First-principles data

thortveitite-type Cu2As2O7 ([001] axis strained uniaxially by -1.6%) was studied in PBEsol, where its net magnetization equals 0.16 μ_B/atom.

Within AM05, AgAlS2 (space group R3m) is found to have an energy difference ΔE with respect to the Ama2 phase of -93.89 meV atom⁻¹.

CH2ClI (space group Pna21) (at a pressure of 4 GPa) was studied in r²SCAN+D4, where its average electron effective mass equals 1.12 mₑ.

Within AM05, Ta3Pt2 (space group I4/mmm) is found to have a D(E) averaged from about 0.2 eV below to about 0.2 eV above EF of 0.714 states/eV per atom.